Computed values

We ran HSE06 on r²SCAN geometries on an O atom (bonded to 2 Ga and 1 Zn; 2.43 Å from the defect) at interstitial H (charge -1; as H on metal; nearest metals In at 1.9 Å, In at 2.0 Å, Ga at 2.7 Å, Ga at 2.8 Å and Zn at 3.0 Å) in amorphous InGaZnO4 (cooled at 3 K/ps) (remark: such values missed their lab check; a learned potential made the glass; usually not the lowest form at this charge) and found that its ¹⁷O quadrupolar coupling constant C_Q is 4.17 MHz.